Computed values

crystal	system	method	remark	result
Hf_Ti at the 180° (100) domain wall in tetragonal PbTiO3	under SrTiO3 epitaxial constraint on a and b, charge state 0, defect at (0.5, 0.5, 0.5) in paraelectric-cell coordinates, wall area per defect 65 Å², wall advancing as a flat plane	PBEsol on r²SCAN+rVV10 geometries	not checked against measurements	E_a for the wall step through the defect, easier direction 0.213 eV; domain-wall step barrier through the defect, harder direction 0.214 eV; ΔE_barrier for the DW to pass the defect, overall, easier direction 0.388 eV; highest overall energy barrier for domain-wall motion past the defect in the harder direction 0.388 eV; energy barrier for moving the defect-free domain wall over the same wall area 0.317 eV
hydrogenated amorphous silicon carbonitride (a-SiCN:H, 21 at.% H, Si46N32C26H28 cell)	reaction Si-N + NH3 → Si-NH2 + H-N of one molecule with one Si-N bond, attack at Si bearing 2 N and 2 C, one 1.86 Å bond chosen as representative, leaving N attached to 3 Si with its other bonds 117° and 128° from it	transition-state theory on r²SCAN+rVV10	not checked against measurements; the glass is a bond-switching model; other bonds change too; a higher saddle may lie on the way; no tunnelling or back reaction	log10 of the frequency factor in s⁻¹ at 25 °C, zero-point term included 11.8; log10 of the frequency factor in s⁻¹ at 400 °C, zero-point term included 11.6; log10 of the frequency factor in s⁻¹ at 900 °C, zero-point term included 11.5
diamond cubic silicon	substitutional niobium impurity (Nb_{Si}), charge 0, spin 1/2, about D2d symmetry, nucleus: Nb with 4 Si at 2.51 to 2.52 Å, part of the defect and with the most spin	r²SCAN on HSE06 geometries	not checked against measurements	⁹³Nb NQCC -34.1 MHz
the Σ33 (225)[1-10] symmetric tilt grain boundary in fcc Cu	-	DFT-PBEsol	the same calculation in r2SCAN missed its lab check; may depend on the cell's size	E_GB 0.612 J m-2
hydrogen-covered Si(001)-(2×1) surface, apart from the reaction site, with one phosphorus atom in the nearest equivalent top-layer site that has no bond to the reaction site	reaction SiHCl3(g) → SiHCl2* + Cl* (dissociative adsorption) at the two atoms of one dimer (bare Si and bare Si), P site unoccupied by H, 2.36 nm² periodic cell	r²SCAN+rVV10	this method missed its lab check on barriers	E_a (relative to the adsorbed state) 0.18 eV; transition-state energy relative to the separated reactants -0.20 eV; activation energy of the reverse reaction 2.22 eV; overall energy barrier (largest rise from any state to a later one) 0.18 eV
O vacancy in low-density a-InGaZnO4 (density 4.75 g/cm³)	structure 8, 168 atoms per cell	DD-PBE0	a learned potential made the glass; not checked against measurements; corrected for the glass's own relaxation; a lower path may be missing	macroscopic migration barrier, highest saddle on the easiest long-range path minus deepest-site energy, q = +2 1.59 eV
surface-fluorinated α-Al2O3(0001), 15.3 F nm⁻²	ligand transfer F* + TiCl4 → Cl* + TiFCl3, which hands Cl to a top Al atom (originally bonded to 3 O and 3 F), 1.37 nm^2 surface supercell	RPBE//r²SCAN+rVV10	r2SCAN+rVV10 missed its lab check on barriers; a surface atom is also pulled from its site	activation energy E_a, referenced to the adsorbed state 3.01 eV; transition-state energy relative to the separated reactants 3.20 eV; reverse activation energy from the adsorbed products 0.97 eV
atomic C adsorbed on Si-terminated ZrSi2(021) (axes c < a < b)	-	RPBE//rev-vdW-DF2	the same calculation in rev-vdW-DF2 missed its lab check	formation energy referenced to gas-phase CH4 and H2 1.67 eV
orthorhombic dinickel silicide	monocrystalline with (111) top facet, current flow along [1-10], zero surface specularity	r²SCAN + a Boltzmann size-effect model	not checked against measurements; its bulk resistivity comes from a calculation that missed its lab check	ρ_film (5 nm, 295 K) 29.6 μΩ-cm; ρ_film (10 nm, 295 K) 23.2 μΩ-cm; ρ_film (20 nm, 295 K) 19.9 μΩ-cm
amorphous SiO2 with 4.1×10¹⁴ OH/cm²	inhibitor layer of butanoic acid (bound by nPrCOOH + OH* → C4H7O2* + H2O), simulation cell cross-section 1.45 nm²	r²SCAN+rVV10	this method missed its lab check on layers' densities and losses; one patch of a glass that a learned potential made; the slab has a lower form	saturation coverage θ_sat (filled until no sites remain or further molecules gain over 0.7 eV less than the first) 3.4 molecules per nm²
neutral Pd atom interacting with a neutral Re atom in vacuum	lowest potential curve found, separated-atom asymptote set to zero	scalar-relativistic LDA	not checked against measurements	potential energy of interaction with the atoms 0.4 Å apart 7738.9 eV; potential energy of interaction with the atoms 0.45 Å apart 5348.7 eV; potential energy of interaction with the atoms 0.5 Å apart 3780.9 eV; potential energy of interaction with the atoms 0.6 Å apart 2039.0 eV; potential energy of interaction with the atoms 0.7 Å apart 1164.3 eV; potential energy of interaction with the atoms 0.8 Å apart 675.6 eV
NbCl4 + HCl abstraction channel of the gas-phase H + NbCl5 reaction	-	ωB97M-V//ωB97X-D3(BJ)	-	Eckart transmission coefficient for the highest-energy transition state at 100 °C 1.9; Eckart transmission coefficient for the highest-energy transition state at 200 °C 1.5; Eckart transmission coefficient for the highest-energy transition state at 300 °C 1.3; Eckart transmission coefficient for the highest-energy transition state at 400 °C 1.2